First-principles data

At the NEVPT2 level, GaScRa2O5 in P-6m2 shows a Cr³⁺ ⁴T2 band energy of 2.11 eV and a Cr³⁺ ⁴T1(F) band energy of 3.12 eV.
At the NEVPT2 level, BaLa2Sc2O7 in P42/mnm shows a Cr³⁺ ⁴T2 band energy of 2.07 eV and a Cr³⁺ ⁴T1(F) band energy of 3.10 eV.
According to NEVPT2, ScGeSbO6 in P321 has a Cr³⁺ ⁴T2 band energy of 1.72 eV and a Cr³⁺ ⁴T1(F) band energy of 2.68 eV.
According to NEVPT2, La3InO6 in R-3 has a Cr³⁺ ⁴T2 band energy of 1.98 eV and a Cr³⁺ ⁴T1(F) band energy of 2.97 eV.
At the NEVPT2 level, In2BP3O12 in P63/m shows a Cr³⁺ ⁴T2 band energy of 1.79 eV and a Cr³⁺ ⁴T1(F) band energy of 2.75 eV.
According to NEVPT2, Sc4Ra5O11 in Cc has a Cr³⁺ ⁴T2 band energy of 1.68 eV and a Cr³⁺ ⁴T1(F) band energy of 2.65 eV.
At the NEVPT2 level, ReMoAlO8 in P21/m shows a Cr³⁺ ⁴T2 band energy of 1.97 eV and a Cr³⁺ ⁴T1(F) band energy of 2.97 eV.
According to NEVPT2, Na3Al2(PO4)3 in C2/c has a Cr³⁺ ⁴T2 band energy of 2.00 eV and a Cr³⁺ ⁴T1(F) band energy of 3.01 eV.